DFT results

With HSE06 hybrid DFT, we obtain for MgIrZn$_2$ (I$\bar{4}$m2) (remark: doubtful: it includes the strain energy of another functional's geometry) a ΔE$_f$ of -0.30 eV atom⁻¹. With BLYP, we obtain for MgSc$_2$Zn (Fm$\bar{3}$m) a ΔE$_f$ of -0.18 eV atom⁻¹.